crystal; symmetry; theory; result
Ti4AgIn3; I4/mmm; r2SCAN meta-GGA; "interband ε2 (3 eV) 13; interband ε2 (5 eV) 15"
hexagonal Sc6IrSe2; P-62m, #189; r2SCAN meta-GGA; "interband ε2 (0.5 eV) 59; interband ε2 (0.75 eV) 36; interband ε2 (1 eV) 28; interband ε2 (1.25 eV) 29; interband ε2 (1.5 eV) 25; interband ε2 (2 eV) 15"
tetragonal Ac2AgO4; I4/mmm, #139; r2SCAN meta-GGA; "interband ε2 (0.5 eV) 0.00; interband ε2 (0.75 eV) 0.29; interband ε2 (1 eV) 0.18; interband ε2 (1.25 eV) 0.31; interband ε2 (1.5 eV) 0.66; interband ε2 (2 eV) 0.51"
orthorhombic Sc2Ir2Zn; Immm, #71; r2SCAN meta-GGA; "interband ε2 (3 eV) 17; interband ε2 (5 eV) 9.0"
tetragonal Pd14AgSb; P4/mmm, #123; r2SCAN meta-GGA; "interband ε2 (3 eV) 9.9; interband ε2 (5 eV) 5.4"
tetragonal Sc3As2Te; I4/mmm, #139; r2SCAN meta-GGA; "interband ε2 (3 eV) 11; interband ε2 (5 eV) 7.7"
rhombohedral Y2AsS; R-3m, #166; r2SCAN meta-GGA; "interband ε2 (3 eV) 5.5; interband ε2 (5 eV) 7.4"
hexagonal Nb4AuSnB2; P-6m2, #187; r2SCAN meta-GGA; "interband ε2 (0.5 eV) 59; interband ε2 (0.75 eV) 57; interband ε2 (1 eV) 43; interband ε2 (1.25 eV) 35; interband ε2 (1.5 eV) 24; interband ε2 (2 eV) 17"
monoclinic K2Tl(CO3)2; C2/m, #12; r2SCAN meta-GGA; "interband ε2 (0.5 eV) 0.00; interband ε2 (0.75 eV) 0.01; interband ε2 (1 eV) 0.20; interband ε2 (1.25 eV) 0.41; interband ε2 (1.5 eV) 0.46; interband ε2 (2 eV) 0.02"
hexagonal Zr5Pb3P; P6_3/mcm, #193; r2SCAN meta-GGA; "interband ε2 (3 eV) 14; interband ε2 (5 eV) 13"
rhombohedral Au2GaGe; R3m, #160; r2SCAN meta-GGA; "interband ε2 (3 eV) 8.4; interband ε2 (5 eV) 4.0"
Bi3Te4; C2/m; r2SCAN+rVV10; "interband ε2 (3 eV) 19; interband ε2 (5 eV) 5.2"
Ca4InAl; C2/c; r2SCAN meta-GGA; "interband ε2 (3 eV) 5.0; interband ε2 (5 eV) 4.3"
rhombohedral MnRh3Zn3; R-3m, #166; r2SCAN meta-GGA; "interband ε2 (3 eV) 14; interband ε2 (5 eV) 6.7"
monoclinic Y4SbAsS2; P2/m, #10; r2SCAN meta-GGA; "interband ε2 (0.5 eV) 24; interband ε2 (0.75 eV) 10; interband ε2 (1 eV) 5.0; interband ε2 (1.25 eV) 3.7; interband ε2 (1.5 eV) 3.3; interband ε2 (2 eV) 4.2"
tetragonal HfVAl2; P4/mmm, #123; r2SCAN meta-GGA; "interband ε2 (3 eV) 14; interband ε2 (5 eV) 12"
tetragonal MgRh3Zn2; P4/mmm, #123; r2SCAN meta-GGA; "interband ε2 (3 eV) 11; interband ε2 (5 eV) 4.9"
Y3MgN; R-3c; r2SCAN meta-GGA; "interband ε2 (3 eV) 11; interband ε2 (5 eV) 4.3"
monoclinic Ca4Au5Ge2; P2/m, #10; r2SCAN meta-GGA; "interband ε2 (3 eV) 9.2; interband ε2 (5 eV) 5.8"
tetragonal MoRh5In4; P4/mmm, #123; r2SCAN meta-GGA; "interband ε2 (0.5 eV) 75; interband ε2 (0.75 eV) 44; interband ε2 (1 eV) 31; interband ε2 (1.25 eV) 25; interband ε2 (1.5 eV) 22; interband ε2 (2 eV) 20"
orthorhombic Y3Pd2Ag; Cmmm, #65; r2SCAN meta-GGA; "interband ε2 (0.5 eV) 35; interband ε2 (0.75 eV) 13; interband ε2 (1 eV) 9.9; interband ε2 (1.25 eV) 8.4; interband ε2 (1.5 eV) 7.5; interband ε2 (2 eV) 8.5"
orthorhombic Cu2AgZn; Cmcm, #63; r2SCAN meta-GGA; "interband ε2 (0.5 eV) 23; interband ε2 (0.75 eV) 12; interband ε2 (1 eV) 24; interband ε2 (1.25 eV) 29; interband ε2 (1.5 eV) 13; interband ε2 (2 eV) 5.1"
tetragonal Ni9Ga2Te; P4/mmm, #123; r2SCAN meta-GGA; "interband ε2 (0.5 eV) 45; interband ε2 (0.75 eV) 59; interband ε2 (1 eV) 73; interband ε2 (1.25 eV) 60; interband ε2 (1.5 eV) 43; interband ε2 (2 eV) 25"
SrMg2SnGe; I4mm; r2SCAN meta-GGA; "interband ε2 (0.5 eV) 15; interband ε2 (0.75 eV) 8.3; interband ε2 (1 eV) 8.2; interband ε2 (1.25 eV) 9.3; interband ε2 (1.5 eV) 19; interband ε2 (2 eV) 18"